| compound | system | theory | remark | Bader charge of the reacting O atom at the transition state [e] | Bader charge of the reacting H atom at the transition state [e] | Bader charge of the reacting Al atom at the transition state [e] | Bader charge of the reacting C atom at the transition state [e] |
|---|---|---|---|---|---|---|---|
| α-cristobalite SiO2(101) at a hydroxyl coverage of 4.9 nm⁻² (one OH per silanol Si) | reaction Ga-O-H* + AlMe3 → Ga-O-AlMe2* + CH4 (next cycle's ligand exchange; following O-H* + GaMe3 → O-GaMe2* + CH4 and then O-GaMe2* + H2O → O-GaMe(OH)* + CH4 and then O-GaMe(OH)* + H2O → O-Ga(OH)2* + CH4; the grafted Ga is bonded to one O and one OH of the surface), slab area 1.63 nm² per cell | r2SCAN+rVV10 | the starting surface has a lower form; charges from the smooth valence density | -1.38 | 0.47 | 2.34 | -0.60 |